DFT results

r²SCAN+rVV10 predicts that 1T-PdSe<sub>2</sub> in P-3m1, No. 164 has a first-neighbor distance r(Pd–Se) of 2.52 angstrom.
DFT-r2SCAN gives CaNbF7 in P21/m a first-neighbor distance r(Nb–F) of 1.91 angstrom and a first-neighbor distance r(Ca–F) of 2.31 angstrom.